{"formula": "CrPaRuO6", "sg": "P-31c", "xc": "r²SCAN+U", "V/N [Å³ per atom]": 11.5}
{"formula": "Ca3PCl3", "sg": "Pm-3m, #221", "xc": "r²SCAN+rVV10", "elastic stiffness constant C11 [GPa]": 109, "elastic stiffness constant C12 [GPa]": 13.7, "elastic stiffness constant C44 [GPa]": 22.9}
{"formula": "NiPt5Ag2", "sg": "I4/mmm", "xc": "DFT-r2SCAN", "ρ [g/cm³]": 17}
{"formula": "Rb2NaPbF6", "sg": "I4/m", "xc": "DFT-r2SCAN", "effective mass of electrons in the (001) plane [m₀]": 2.7, "conduction-band effective mass along c [m₀]": 4.8}
{"formula": "V5WMo6", "sg": "Immm", "xc": "DFT-r2SCAN", "reflectance at 450 nm [%]": 56, "reflectance at 550 nm [%]": 58, "reflectance at 633 nm [%]": 59, "reflectance at 650 nm [%]": 60}
{"formula": "MoRh2Pt4", "sg": "C2/m, #12", "xc": "DFT-r2SCAN", "elastic shear modulus [GPa]": 120, "modulus of elasticity [GPa]": 315, "Poisson ratio (ν)": 0.31, "ρ [g/cm³]": 17.4, "bulk modulus [GPa]": 279, "universal elastic anisotropy index": 0.32}
{"formula": "Y2Ag3Si", "sg": "Fmmm, #69", "xc": "DFT-r2SCAN", "plasma frequency [eV]": 3.24, "Fermi-surface rms average of vF [×10⁵ m/s]": 3.82, "ρ·λ [×10⁻¹⁶ Ω m²]": 20.6, "smallest principal plasma frequency [eV]": 2.58, "ωp,max [eV]": 3.56, "figure of merit ρλ along the optimal transport axis [×10⁻¹⁶ Ω m²]": 17.5}
{"formula": "Ce6BiS12", "sg": "R-3", "xc": "r²SCAN+rVV10", "V/N [Å³ per atom]": 25.9}
{"formula": "La3AuGa3Ge2", "sg": "P-62m, #189", "xc": "DFT-r2SCAN", "NN Au–Ga separation [Å]": 2.79, "NN Ga–Ge separation [Å]": 2.92, "NN La–Au separation [Å]": 3.04}
{"formula": "Rb3AuPb4", "sg": "Pmmn, #59", "xc": "r²SCAN shifted to the HSE06 gap+SOC", "computed absorption onset energy minus bandgap [eV]": 0.10, "lowest photon energy with direct absorption coefficient α_dir ≥ 10 μm⁻¹ [eV]": 1.15, "linear absorption coefficient (direct transitions, 589 nm) [per μm]": 45, "ideal PCE at 0.5 μm absorber thickness (direct transitions only) [%]": 21.1}
{"formula": "Rb7Au4H", "sg": "C2/m", "xc": "DFT-r2SCAN", "DOS(EF) [per eV per atom]": 0.51}
{"formula": "VOCl", "sg": "Pmmn, #59", "xc": "r²SCAN+U+rVV10", "3d-projected electron count per V site in the occupied bands": 3.1, "occupied V 3d band center relative to the valence band maximum [eV]": -2.18, "2p-projected electron count per O site in the occupied bands": 5.0, "occupied O 2p band center relative to the valence band maximum [eV]": -4.31, "3p-projected electron count per Cl site in the occupied bands": 5.4, "occupied Cl 3p band center relative to the valence band maximum [eV]": -3.19}